First-principles data

DFT-r2SCAN run on Sr2GeO4 (I4/mmm), +1% biaxial strain in the (001) plane finished: static ε_r = 17.7
DFT-r2SCAN run on NaScAg2Cl6 (R3), +1.5% biaxial strain in the (0001) plane finished: static ε_r = 9.8
DFT-r2SCAN run on SrCa5As3At3 (Cm), at 6 GPa finished: static ε_r = 10.2
DFT-r2SCAN run on Cu6AsN (Fm-3m) (remark: doubtful) finished: static ε_r = 9.5
DFT-r2SCAN run on SrCaSF2 (I4mm), 1 + 1 superlattice finished: static ε_r = 14.4
DFT-PBEsol run on BiSbV2O8 (P2) (remark: doubtful: two programs disagree under PBEsol) finished: static ε_r = 18.7
DFT-PBEsol run on HfZr2TiO8 (P-42m) finished: static ε_r = 31.3
DFT-PBEsol run on Na2InYI6 (R3) finished: static ε_r = 10.1
DFT-r2SCAN run on Pb3CdSe4 (C2/m), -0.75% biaxial strain in the (010) plane (remark: doubtful) finished: static ε_r = 111.6
DFT-r2SCAN run on Cs4AuCuAs2 (C2/m), -0.75% uniaxial strain along [100] finished: static ε_r = 12.3
DFT-r2SCAN run on CdZn5S4Se2 (P3m1), at 2 GPa finished: static ε_r = 8.7
DFT-PBEsol run on double perovskite Ba2MgWO6 (Fm-3m) finished: static ε_r = 22.2; vs measured: static permittivity = 19 (complex perovskite, at microwave frequency)
DFT-r2SCAN run on Cs2Ca2AsSb (P4mm) finished: static ε_r = 10.9
DFT-r2SCAN run on K2CaMgF6 (Fm-3m) finished: static ε_r = 10.3
DFT-PBEsol run on Li3TaO4 (C2/m), +2% biaxial strain in the (001) plane (remark: doubtful: two programs disagree under PBEsol) finished: static ε_r = 63.5
DFT-PBEsol run on Li4CaAs2 (R-3m) finished: static ε_r = 17.3
DFT-r2SCAN run on Li2CdSiSe2STe (Cm), +2.4% biaxial strain in the (001) plane finished: static ε_r = 8.9
DFT-PBEsol run on YGaAl2N4 (Cm) finished: static ε_r = 11.2
r2SCAN+D3(BJ)-ATM run on ScAl2F9 (P-3m1) finished: static ε_r = 5.5
DFT-PBEsol run on MgK2ZnH5F (I4mm) (remark: doubtful) finished: static ε_r = 11.5
DFT-PBEsol run on YSeF (P-6m2) finished: static ε_r = 17.0
DFT-PBEsol run on KInS2 (R3m) finished: static ε_r = 12.7
DFT-r2SCAN run on K4AuICl2 (P2/m) finished: static ε_r = 5.4
DFT-r2SCAN run on InOF (P2_1/c), on the lattice of ScOF finished: static ε_r = 8.9
DFT-r2SCAN run on CsC2O2 (C2/m), -1.2% uniaxial strain along [010] finished: static ε_r = 5.8
DFT-PBEsol run on ScGa3Al4N8 (P3m1) finished: static ε_r = 10.1
DFT-PBEsol run on LiSbO2 (C2/c) finished: static ε_r = 9.5
DFT-PBEsol run on ZrRhBi (F-43m) (remark: doubtful) finished: static ε_r = 25.5
DFT-PBEsol run on ZnSe (P3m1), +1% biaxial strain in the (0001) plane (remark: doubtful) finished: static ε_r = 10.3; vs measured: unstrained ZnSe (F-43m): static permittivity = 9.2 (300 K)
DFT-PBEsol run on BVO4 (I4_1/amd) (remark: doubtful) finished: static ε_r = 24.9
r2SCAN+D3(BJ)-ATM run on SrBiO3 (R3) finished: static ε_r = 18.6
DFT-PBEsol run on CdGe2ZnO4 (Pm) finished: static ε_r = 14.8